DFT results

La₂N [R3̄m, rhombohedral], (101̄7) slab
functional: DFT-r2SCAN
surface energy σ: 0.70 J m⁻²

PtSmSi [I4₁md, tetragonal], (103) slab
functional: DFT-r2SCAN
surface energy σ: 1.51 J m⁻²

Hf3Se [Cmcm], (130) surface
functional: DFT-r2SCAN
surface energy σ: 1.50 J m⁻²

kotulskite (PdTe) [P63/mmc], (10-11) surface
functional: DFT-r2SCAN
surface energy σ: 0.42 J m⁻²

Ga₅Sr [P6/mmm, hexagonal], (213̄0) slab
functional: r2SCAN+rVV10
surface energy σ: 0.74 J m⁻²

La11InGa20O48 [F222], (100) surface
functional: DFT-r2SCAN
surface energy σ: 1.32 J m⁻²

Al₁₁NiTi₄ [P4mm, tetragonal], (112) slab
functional: DFT-r2SCAN
surface energy σ: 1.71 J m⁻²

CuAg₂AsO₄ [P1, triclinic], (112) slab
functional: DFT-r2SCAN
surface energy σ: 0.46 J m⁻²

WNiSrBaO₆ [F4̄3m, cubic], (110) slab
functional: r2SCAN+U
surface energy σ: 1.09 J m⁻²

OsW₂B₂ [Pnnm, orthorhombic], (031) slab
functional: DFT-r2SCAN
surface energy σ: 2.68 J m⁻²

ZrSi2O6 [C2/c], (010) surface
functional: DFT-r2SCAN
remark: perhaps lowered by a distortion
surface energy σ: 1.49 J m⁻²

Al₈In₃LaSb₁₂ [P1, triclinic], (100) slab
functional: DFT-r2SCAN
surface energy σ: 0.59 J m⁻²

gamma-Ni₃Mo, (021) slab, ISPIN = 1
functional: r2SCAN+rVV10
surface energy σ: 2.93 J m⁻²

cubic spinel In₂CdO₄, (311) slab
functional: DFT-r2SCAN
remark: may be polar
surface energy σ: 1.35 J m⁻²

TiSe₃ [P2₁/m, monoclinic], (100) slab
functional: r2SCAN+rVV10
surface energy σ: 0.31 J m⁻²

defect chalcopyrite Ga₂ZnTe₄, (101) slab
functional: DFT-r2SCAN
surface energy σ: 0.37 J m⁻²

In₆Ni₄Y [P6̄m2, hexagonal], (112̄1) slab, ISPIN = 1
functional: DFT-r2SCAN
surface energy σ: 1.06 J m⁻²

V₃TaC [Pnma, orthorhombic], (101) slab
functional: DFT-PBEsol
surface energy σ: 3.16 J m⁻²

Rh3Bi2Se2 [C2/m], (001) surface
functional: DFT-r2SCAN
surface energy σ: 0.16 J m⁻²

Al₂Pd₅Si [Pbam, orthorhombic], (121) slab
functional: DFT-r2SCAN
surface energy σ: 1.58 J m⁻²

AlTb₃C [Pm3̄m, cubic], (221) slab
functional: r2SCAN+rVV10
surface energy σ: 1.55 J m⁻²

PtMgSi [Pnma, orthorhombic], (101) slab
functional: DFT-r2SCAN
surface energy σ: 1.17 J m⁻²

Ga₂CuAsTe₂ [I4̄m2, tetragonal], (001) slab
functional: r2SCAN+rVV10
remark: may be polar
surface energy σ: 1.15 J m⁻²

double perovskite CaBa₂TeO₆, (210) slab
functional: DFT-r2SCAN
surface energy σ: 1.27 J m⁻²